{"formula": "Co₃NiSi₈", "sg": "Pm-3m", "xc": "DFT-LDA", "mass per unit volume [g/cc]": 5.18, "decomposition energy ΔEd (compound minus competing phases) [meV/atom]": -10, "density of states at the Fermi level [per eV per atom]": 0.27}
{"formula": "TlF3·H2O", "sg": "C2/m", "case": "(001) surface", "xc": "r2SCAN+rVV10", "surface energy per unit area [J m⁻²]": 0.31}
{"formula": "ZnMoN₂", "sg": "P6₃mc", "xc": "HSE06 hybrid DFT", "calculated E_gap [eV]": 0.80}
{"formula": "monoclinic barium bismuth oxide", "sg": "C2/m", "case": "hydrogen at an interstitial site", "xc": "the study of a defect (r2SCAN, against HSE06's band edges)", "E_form (mid-gap Fermi level, growth conditions favoring the defect) [eV]": 0.78}
{"formula": "HfVS3", "sg": "C2/m", "xc": "r2SCAN meta-GGA", "rigidity modulus [GPa]": 47, "Young's modulus E [GPa]": 112}
{"formula": "brookite TiO2", "sg": "Pbca", "experimental value": "band gap 3.2 eV (brookite, approximate), density 4170 kg/m³ (brookite)", "xc": "HSE06 hybrid DFT", "calculated Eg^dir [eV]": 3.90, "mass per unit volume [g/cc]": 4.16, "decomposition energy ΔEd (compound minus competing phases) [meV/atom]": 17}
{"formula": "RhPdCu₂ZnAl₃", "sg": "P4/nmm", "case": "(100) surface plane", "xc": "r2SCAN meta-GGA", "remark": "on (100), next to Rh", "dissociation barrier of adsorbed H₂ (r2SCAN) [eV]": 0.01, "r2SCAN energy of H₂ fragments coadsorbed on neighboring sites [eV]": -0.40, "transition-state energy ETS for dissociative adsorption of H₂ (r²SCAN) [eV]": -0.15}
{"formula": "Zn₃Be₁₃O₁₆", "sg": "I-43m", "xc": "r2SCAN meta-GGA", "net magnetic moment μ [μ_B/atom]": 0.00}
{"formula": "Ca₄YO₄N", "sg": "I4/m", "xc": "HSE06 hybrid DFT", "calculated E_gap [eV]": 2.94}
{"formula": "Ca₃GeO", "sg": "R-3m", "case": "(11-20) surface plane", "xc": "r2SCAN meta-GGA", "VBM depth below vacuum [eV]": 2.03}
{"formula": "LiCo₂Ni₆Ga₉As₂", "sg": "P2/m", "xc": "DFT (PBEsol)", "rigidity modulus [GPa]": 67, "Young's modulus E [GPa]": 172}
{"formula": "Bi₂CrGeO₈", "sg": "P2₁/m", "xc": "r2SCAN meta-GGA", "formation energy from the elements [eV per atom]": -1.63}
{"formula": "Rb₃AuSe₂", "sg": "R-3c", "case": "(11-20) surface plane", "xc": "r2SCAN+rVV10", "VBM depth below vacuum [eV]": 2.93}
{"formula": "TiFePt₂", "sg": "Pmmn", "case": "neutral iron-site vacancy, Fe-rich regime", "xc": "r2SCAN meta-GGA", "E_f [eV]": 1.12}
{"formula": "Cd₄S₇", "sg": "R3", "xc": "r2SCAN meta-GGA", "formation energy from the elements [eV per atom]": -0.48}
{"formula": "Ba₂SrAs₂", "sg": "P2₁/c", "case": "(011) surface plane", "xc": "r2SCAN+rVV10", "surface energy per unit area [J m⁻²]": 0.59}
{"formula": "Ca₃In₂S₄", "sg": "P-3m1", "xc": "HSE06 hybrid DFT", "calculated E_gap [eV]": 1.13}
{"formula": "CaLa₂Te₄", "sg": "R-3m", "xc": "r2SCAN+rVV10", "net magnetic moment μ [μ_B/atom]": 0.00}
{"formula": "AgAsSe", "sg": "Pnma", "xc": "HSE06 hybrid DFT", "calculated E_gap [eV]": 0.05}
{"formula": "RhPt₃Sb₄", "sg": "P2/m", "case": "(013) surface plane", "xc": "r2SCAN meta-GGA", "work function Φ [eV]": 4.74}
{"formula": "Pr₂CuGe₆H₃", "sg": "C2/m", "xc": "r2SCAN meta-GGA", "remark": "4f moments left out", "largest local moment [Bohr magnetons]": 0.08, "μ0M [T]": 0.02, "magnitude of the spin polarisation P at the Fermi energy [%]": 36}
{"formula": "A15 Nb₃Pt", "xc": "r2SCAN meta-GGA", "compression modulus [GPa]": 216}
{"formula": "LaBr2", "sg": "P-3m1", "xc": "r2SCAN+D4", "layer exfoliation energy [meV/Å²]": 9.9}
{"formula": "carborundum", "sg": "P2₁", "experimental value": "SiC (hexagonal, P63mc): band gap 3.26 eV", "xc": "HISS", "band gap calculated with HISS [eV]": 3.85, "offset of the lowest direct gap above the band gap calculated with HISS [eV]": 0.14}